First-principles data

Crystal, Case, Method, Remark, Result
a-SiO2 (4.1 OH/nm²), "Si atom (in C4H11O3Si; bonded to 3 O, and to O of the surface) of the adsorbed product of the step O-Si(OEt)3* + H2O → O-Si(OH)(OEt)2* + EtOH (earlier: Si(OEt)4 binds at O-H and loses OEt as EtOH), θ = 0.69 nm⁻²", HSE06 ΔSCF on r2SCAN+rVV10 geometries, "its lab check passed, but had no case like this; one small patch, and a learned potential made the glass; the surface is metastable, as it has a lower form; the product may have lower forms", "core-level Si 2p3/2 binding energy (from the vacuum level of the adsorbate-free surface, calibrated to one measured line) 108.21 eV; core-level Si 2p3/2 binding-energy shift (relative to the substrate's own line) -0.70 eV"
gaseous C2H2, 10 Pa diluted in 100 Pa N2, unimolecular rate theory on CCSD(T)//PBE0-D3(BJ), the same calculation in ωB97M-V missed its lab check on main-group rates; faster routes may be missing, log10 of an upper bound on the total one-step unimolecular decomposition rate in s⁻¹ (100 °C) -63.9; log10 of an upper bound on the total one-step unimolecular decomposition rate in s⁻¹ (200 °C) -47.7; log10 of an upper bound on the total one-step unimolecular decomposition rate in s⁻¹ (300 °C) -37.2; log10 of an upper bound on the total one-step unimolecular decomposition rate in s⁻¹ (400 °C) -29.8